Simulation summary

V_O near the SiO2/Al0.25Ga0.75N interface on the polar faces of Al0.25Ga0.75N, 1.8 Å into amorphous SiO2 from interface 2 (N face, (000-1), of Al0.25Ga0.75N against SiO2), site bonded to 1 Ga + 1 Si by TASK (remark: one site in one model; a metastable level in HSE06; the defect moves or rebonds away from this site; not converged with the cell's size; the same calculation in HSE06 missed its lab check) -> E_t − E_v (+2/+1), Al0.25Ga0.75N 2.57 eV, E_t − E_v (+1/0), Al0.25Ga0.75N 1.00 eV
Ge-for-Al substitution at a threefold Al bonded to three N, close to the interface between Si3N4 and the polar faces of Al0.25Ga0.75N, site in Al0.25Ga0.75N, distance to interface 1 = 0.7 Å, Al0.25Ga0.75N(0001) metal face next to Si3N4 by HISS (remark: one site in one model; one charge is only metastable; the same calculation in HSE06 missed its lab check) -> E_t − E_v (0/-1), Al0.25Ga0.75N 4.93 eV, E_t − E_v (-1/-2), Al0.25Ga0.75N 5.16 eV
near-interface H_i at the Al0.25Ga0.75N(0001)/Al2O3 interface, z = 5.1 Å into the a-Al2O3 from interface 1, Al0.25Ga0.75N Ga face (0001) against amorphous Al2O3, coordination 1 O (q = +1) and 2 Al (q = -1) by r²SCAN (remark: one site in one model; its depth differs with its charge; the same calculation in HSE06 missed its lab check) -> E_t − E_v (+1/-1), Al0.25Ga0.75N 2.58 eV
a Ga vacancy near the interface of pseudomorphic Al0.25Ga0.75N on GaN(0001), 1.0 Å into the GaN from interface 1, the Ga face, (0001), of GaN against Al0.25Ga0.75N, at a site bonded to 4 N by HSE06 (remark: one site in one model; this method missed its lab check) -> E_t − E_v (-1/-2), Al0.25Ga0.75N 2.04 eV, E_c − E(-1/-2), Al0.25Ga0.75N 1.68 eV, E_t − E_v (-2/-3), GaN 2.21 eV, E_c − E(-2/-3), GaN 1.00 eV, E_t − E_v (-2/-3), Al0.25Ga0.75N 2.44 eV, E_c − E(-2/-3), Al0.25Ga0.75N 1.28 eV